DFT-r2SCAN gives Mg4Ti5N9 (C2/m) a net spin moment of 0.0 μB/atom.
DFT-r2SCAN predicts that C14 SrMg2 (P63/mmc) has a calculated density of 2.41 g/cc, an energy relative to competing phases of -39 meV/atom, a cohesion energy of 1.85 eV/atom and a DOS(E_F) of 0.67 per eV per atom.
r2SCAN+rVV10 gives monoclinic HgGaAlSiAs4 (#7) a calculated density of 5.61 g/cc, an energy relative to competing phases of 31 meV/atom and a cohesion energy of 3.34 eV/atom.
DFT-r2SCAN gives cubic YCuZn12 (#226) (spin-orbit: if heavy) a r2SCAN square-wire resistivity ρ (w = 8 nm, T = 300 K, any SOC correction included) of 59.5 μΩ·cm.
r2SCAN+rVV10 predicts that the (102) surface of tetragonal Ba4AgHgGeAs (#123) has a γ_surf of 0.7 J m⁻².
r2SCAN+rVV10 predicts that monoclinic TiSb2O5 (#15) has an atomic volume of 14 A^3/atom.
DFT-r2SCAN gives rhombohedral La2Tc3Ni (#166) a net spin moment of 0.0 μB/atom.
DFT-PBEsol gives the (10-10) surface of hexagonal AlZr4N3 (#194) a γ_surf of 1.9 J m⁻².
r2SCAN+rVV10 predicts that LiBeP (P63mc) (temperature: 300, grain: 20) has a maximum directional lattice thermal conductivity at 300 K from the Boltzmann transport equation with r2SCAN of 12.21 W/m-K, a κ_L (avg., isotopically pure, 300 K, r2SCAN-BTE) of 12.34 W/m-K, a four-phonon scattering rate of heat-carrying phonons normalized to their total rate at 300 K (Boltzmann equation, r2SCAN functional) of 7.5 %, a phonon MFP at 50% of cumulative κ_L at 300 K from the Boltzmann transport equation with r2SCAN of 19.7 nm, a lattice thermal conductivity along the a axis at 300 K from the Boltzmann transport equation with r2SCAN of 12.21 W/m-K and a κ_lat,b (300 K, BTE, r2SCAN) of 12.21 W/m-K.
DFT-r2SCAN predicts that orthorhombic SrYHf2N4 (#74) has a reflectivity difference ΔR between polarisations at λ = 633 nm of 3 points, an imaginary part of the interband dielectric function averaged over 800–2500 nm of 0.6, a mean absorption cross section per unit volume of a small sphere in water at wavelengths from 700 to 1350 nm of 32.7 μm² per μm³ and a mean absorption cross section per unit volume of a small sphere in water at wavelengths from 400 to 700 nm of 5.2 μm² per μm³.
r2SCAN's bands fitted to HSE06's (with spin-orbit coupling) gives orthorhombic ZnInGaO4 (#74) (temperature: 300, bands: hse06, carriers: electrons, doping: 19) a HSE06+SOC band gap of the bands used of 3.38 eV.
DFT-r2SCAN gives orthorhombic NaY3Se4 (#65) a calculated density of 5.19 g/cc, an energy relative to competing phases of -1 meV/atom, a cohesion energy of 4.95 eV/atom and a DOS(E_F) of 0.34 per eV per atom.
r2SCAN, from the optical spectrum gives Pd2In2Ga (P-3m1) an intraband plasma frequency of 5.65 eV.
r2SCAN+U predicts that tetragonal CoVO4 (#109) has a net spin moment of 0.0 μB/atom.
Boltzmann equation in PET-MAD, on a structure that the potential relaxed and DFT didn't gives tetragonal CdSnP2 (#115) (temperature: 300) an isotropic average of the lattice thermal conductivity κ_l at 300 K from MLP-based BTE calculations of 20.98 W/m-K, a BTE-calculated κ_latt in the direction of easiest heat flow at 300 K (ML interatomic potential) of 21.46 W/m-K, a phonon thermal conductivity κ_ph in the direction where it is lowest, from the Boltzmann equation with an ML potential at 300 K of 20.04 W/m-K, a lattice thermal conductivity anisotropy ratio κ_max/κ_min at 300 K (BTE, machine-learned potential) of 1.07, an isotopically pure mean κ_L at 300 K (MLIP, BTE) of 22.50 W/m-K and a MLIP-predicted mean relative line width of the phonon modes at 300 K from the Peierls-Boltzmann equation of 0.45 %. Measurements on CdSnP2 (chalcopyrite, I-42d) find a thermal conductivity of 14 W/(m K) (300 K).
DFT-r2SCAN predicts that Pb2Sb2O7 (P3121) has a ΔH_f of -1.5 eV/atom.
optB86b-vdW gives orthorhombic NbWO4 (#65) a calculated density of 8.22 g/cc, an energy relative to competing phases of 89 meV/atom and a DOS(E_F) of 0.50 per eV per atom.
DFT-r2SCAN predicts that tetragonal La2NiN2 (#139) has a calculated density of 7.11 g/cc, an energy relative to competing phases of -27 meV/atom, a cohesion energy of 5.67 eV/atom and a DOS(E_F) of 0.18 per eV per atom.
GW (G0W0@r2SCAN) gives monoclinic MgBe2S3 (#9) a calculated band gap of 4.9 eV.
DFT-r2SCAN gives tetragonal Co4PtGa5 (#83) a ΔH_f of -0.3 eV/atom.
DFT-PBEsol gives the (101) surface of HoScHg (Pnma) a γ_surf of 1.3 J m⁻².
AMSET without the carriers' screening of phonons (r2SCAN's bands fitted to HSE06's, with spin-orbit coupling) gives monoclinic MgZn3Sb4 (#7) (temperature: 600, bands: hse06, carriers: holes, doping: 19) a hole mobility at 600 K (AMSET) of 120 cm² V⁻¹ s⁻¹, a hole mobility μ_h at 600 K along the second-highest-mobility axis (AMSET) of 71 cm² V⁻¹ s⁻¹, a POP share of the total hole scattering rate at 600 K (pure crystal) of 96 %, a 1/τ_POP (holes, pure crystal, 600 K) of 39.1 per ps, a hole mobility at p = 10¹⁹ cm⁻³ and 600 K (AMSET) of 104 cm² V⁻¹ s⁻¹ and a σ (p = 10¹⁹ cm⁻³, 600 K, AMSET) of 166 S/cm.
DFT-r2SCAN gives the (051) surface of MoPt2-type WPt2 a γ_surf of 2.6 J m⁻².
DFT-r2SCAN predicts that rhombohedral K2Au3S2I (#166) has an atomic volume of 30 A^3/atom.
DFT-r2SCAN predicts that hexagonal Ca4Ta3NbN8 (#194) (remark: the magnetic order is undecided) has a net spin moment of 0.1 μB/atom.
r2SCAN+DMFT at 600 K with no U on the anions, paramagnetic, at long wavelengths gives orthorhombic YMoO3 (#62) (double counting: following, bands: r2scan, kelvin: 600, wavelength: 633) a long-wavelength index of refraction from dynamical mean-field theory of 2.63.
DFT-r2SCAN predicts that trigonal ScSnS3 (#151) has a hole effective mass in the heaviest direction of 1.02 m_0, a splitting between the top two valence bands at the VBM of 0.82 eV, a minimum splitting between the top two valence bands near the VBM of 0.43 eV and a magnitude of the exchange splitting of the valence band edge of 0.00 eV.
r2SCAN+rVV10 gives rhombohedral Mg4Se3S (#160) a K_0 of 53 GPa.
DFT-r2SCAN gives monoclinic YGeSbTe4 (#8) an atomic volume of 35 A^3/atom.
Boltzmann equation in r2SCAN gives tetragonal Be6SiO8 (#121) (temperature: 300) a r2SCAN BTE lattice thermal conductivity at 300 K, averaged over x, y and z of 100.54 W/m-K, a smallest principal value of the lattice thermal conductivity tensor at 300 K calculated with the r²SCAN functional of 95.7 W/m-K, an anisotropy factor κ_lat(max)/κ_lat(min) at T = 300 K from the BTE with the r2SCAN meta-GGA of 1.08, a r2SCAN BTE mode-averaged phonon linewidth normalized by frequency at 300 K of 0.25 % and a fractional contribution of intermode tunnelling to κ_ph at T = 300 K from the phonon Boltzmann equation in r2SCAN of 0.61 %.
DFT-r2SCAN predicts that rhombohedral Li2Zr2N3 (#166) has a calculated density of 5.31 g/cc, an energy relative to competing phases of 15 meV/atom, a cohesion energy of 5.61 eV/atom and a DOS(E_F) of 0.17 per eV per atom.
DFT-r2SCAN gives orthorhombic Ca2Zn3Al5 (#72) a shear modulus of 45 GPa and a Young's modulus E of 109 GPa.